Q: What does rev-vdW-DF2//r²SCAN+rVV10 give for the reaction O-H* + HfCl4 → O-HfCl3* + HCl (first ligand exchange) on Si(100)-(2×1), with one OH and one H on each dimer, and every OH on the same side of the row (1.18 nm² cell) (remark: not checked against measurements)?
A: The ΔE$_{ads}$ before reaction (negative if bound) is -1.03 eV, the energy of the separated products relative to the separated reactants is -0.42 eV, the energy of reaction from isolated reactants to adsorbed products, before any product desorbs is -0.63 eV and the product desorption energy is 0.21 eV.

Q: What does RPBE//r²SCAN+rVV10 give for the reaction OH* + aniline → NHPh* + H2O (surface group's replacement) on a-SiO$_{2}$ with 4.1 OH/nm² (surface supercell of 1.45 nm²) (remark: not checked against measurements; one patch of a glass that a learned potential made)?
A: The ΔE$_{ads}$ before reaction (negative if bound) is 0.15 eV, the energy of the separated products relative to the separated reactants is 0.65 eV, the energy of the separated products relative to the separated reactants, at the best site found is 0.73 eV, the energy of reaction from isolated reactants to adsorbed products, before any product desorbs is 0.57 eV and the product desorption energy is 0.08 eV.

Q: What does HSE06-D3(BJ)//r²SCAN+rVV10 with a ωB97M-V cluster correction give for the reaction GaCH3(g) + H* → GaH(CH3)* (insertion in a surface bond) at a surface Ge atom next to Si on H-covered Si(001)-2×1 (2.36 nm² cell) (remark: not checked against measurements)?
A: The pre-reaction adsorption energy (negative = energetically favorable) is -0.49 eV and the reaction energy ΔE (separated reactants → product) is -1.24 eV.

Task: estimate the HSE06-D3(BJ)//r²SCAN+rVV10 result for the reaction N-H* + Si(nPr)Cl3 → N-Si(nPr)Cl2* + HCl (first ligand exchange) on β-Si$_{3}$N$_{4}$(0001) surface with 6.0 NH$_{2}$/nm² and 6.0 NH/nm² (surface supercell of 1.50 nm²) (remark: not checked against measurements).
Answer: ΔE$_{ads}$ before reaction (negative if bound) -0.62 eV and energy of the separated products relative to the separated reactants, at the best site found -0.40 eV

Q: What does r²SCAN+rVV10 give for the reaction N-H* + MoO2Cl2 → N-MoO2Cl* + HCl (first ligand exchange) on aminated monoclinic HfO2(001), with 3.8 bridging NH2 and 3.8 bridging OH per nm² (1.06 nm² cell) (remark: not checked against measurements)?
A: The ΔE$_{ads}$ before reaction (negative if bound) is -1.92 eV, the energy of the separated products relative to the separated reactants is 0.18 eV, the energy of the separated products relative to the separated reactants, at the best site found is -0.62 eV, the energy of reaction from isolated reactants to adsorbed products, before any product desorbs is -0.44 eV and the product desorption energy is 0.63 eV.